Crystal  Space group  Theory  Remark  Result
monoclinic C₁₀H₁₀N₄O₆Zn  #14  HSE  -  calculated E_g^dir 4.10 eV; calculated band gap in the presence of spin-orbit coupling 4.10 eV
orthorhombic Tm(SeO₃)Cl  #62  HSE  4f levels left out  calculated E_g^dir 6.09 eV
rhombohedral Ag₇Zr₆F₃₁  #148  HSE  -  calculated E_g^dir 4.89 eV; calculated band gap in the presence of spin-orbit coupling 4.77 eV
rhombohedral RbAuBr₂  #166  HSE  -  calculated E_g^dir 4.94 eV; calculated band gap in the presence of spin-orbit coupling 4.18 eV; calculated spin-orbit-corrected direct band-gap energy 4.63 eV
rhombohedral K₃Na₃GeI₈  #166  r2SCAN+rVV10  -  calculated E_g^dir 3.33 eV; calculated band gap in the presence of spin-orbit coupling 3.06 eV
monoclinic Na₂Ce₂US₆  #12  HSE  -  calculated E_g^dir 2.73 eV
Ba2TmNbO6  Fm-3m  HSE  4f levels left out  calculated E_g^dir 4.50 eV
monoclinic Ba₂SiS₄  #14  HSE  -  calculated E_g^dir 4.14 eV; calculated band gap in the presence of spin-orbit coupling 4.01 eV
C16H12Cl3FeN2O2  P-1  r2SCAN+rVV10  -  calculated E_g^dir 1.30 eV
Cs2CeI4Cl2  C2/m  HSE  -  calculated E_g^dir 1.98 eV; calculated band gap in the presence of spin-orbit coupling 1.65 eV; calculated spin-orbit-corrected direct band-gap energy 1.76 eV
monoclinic CsTlGeOS₂  #12  HSE  -  calculated E_g^dir 3.59 eV; calculated band gap in the presence of spin-orbit coupling 3.29 eV; calculated spin-orbit-corrected direct band-gap energy 3.41 eV
monoclinic Cs₂Zn₂Si₈O₁₉  #5  HSE  -  calculated E_g^dir 6.45 eV; calculated band gap in the presence of spin-orbit coupling 6.27 eV